cubic inverse perovskite Ca$_{3}$GeO, W replacing Ca ($\mathrm{W_{Ca}}$), 1 in every 24 substituted by r2SCAN => unit-cell edge length a 4.677 Å, average distance from the dopant site to its 2 nearest neighbors 2.214 Å, volume change per atom -1.782 %
Zr$_{3}$PtPd$_{2}$Al$_{3}$ (P31m) by r2SCAN => unit-cell edge length a 6.836 Å, c-axis lattice parameter 3.943 Å
Ba$_{6}$Ti$_{6}$PO$_{17}$ (P1) by r2SCAN => unit-cell edge length a 5.708 Å, b 5.850 Å, c-axis lattice parameter 14.43 Å
HgZn$_{3}$S$_{4}$ (P$\bar{4}$3m), Cd replacing Hg ($\mathrm{Cd_{Hg}}$), 1 in every 4 substituted by r2SCAN => unit-cell edge length a 5.518 Å, average distance from the dopant site to its 4 nearest neighbors 2.506 Å, volume change per atom -0.122 %
TiTa$_{2}$WN$_{4}$ (P3m1) by r2SCAN => unit-cell edge length a 2.903 Å, c-axis lattice parameter 11.36 Å, ρ 13.02 g/cc, mean distance to the closest neighbouring atom 2.173 Å, shortest interatomic contact 2.140 Å
Cd2Zn2SSe3 (P3m1), As substituting for Se (next to 4 Zn), 1 in 12 by r2SCAN => unit-cell edge length a 4.099 Å, c-axis lattice parameter 13.66 Å, average distance from the dopant site to its 4 nearest neighbors 2.445 Å, volume change per atom -0.074 %
IrCo2Ga (F-43m), Mn substituting for Co (next to 4 Co and 4 Ir), 12.5% Mn by PBEsol => unit-cell edge length a 5.821 Å, average distance from the dopant site to its 8 nearest neighbors 2.537 Å, volume change per atom 0.707 %
Nb$_{14}$VSn (P4/mmm), Mo replacing Nb ($\mathrm{Mo_{Nb}}$) (site 3 of 5), 1 in every 28 substituted by r2SCAN => unit-cell edge length a 6.602 Å, c-axis lattice parameter 6.569 Å, average distance from the dopant site to its 8 nearest neighbors 2.803 Å, volume change per atom -0.479 %